{"compound": "MnMgNaF6", "space_group": "C2/c, monoclinic", "method": "PBE+U", "V/N [Å3/atom]": 12.2}
{"compound": "InBNP", "space_group": "P3m1, trigonal", "method": "PBEsol", "compression modulus [GPa]": 136}
{"compound": "PbZrS", "space_group": "P4/nmm, tetragonal", "method": "PBEsol", "cell length a [Å]": 3.975, "c lattice constant [Å]": 8.139, "density ρ [g/cm^3]": 8.535, "mean nearest-neighbour distance [Å]": 2.666, "shortest S–neighbor distance in the first coordination shell [Å]": 2.594, "distance from sulfur to the furthest atom in its first coordination sphere [Å]": 2.879}
{"compound": "molybdenum trioxide", "space_group": "Cmcm, orthorhombic", "experimental value": "MoO3 (Pnma): formation enthalpy -754.3 kJ/mol", "method": "LDA", "remark": "doubtful: it includes the strain energy of another functional's geometry", "ΔEf [eV atom⁻¹]": -2.23}